Calculated properties

MnCu3Te4 (space group P-43m, cubic); WC; DOS near E_F (about ±0.4 eV) 0.571 states/eV per atom; electron spin polarization in an energy window around E_F 17.62 %; maximum site-projected spin moment 3.284 Bohr magnetons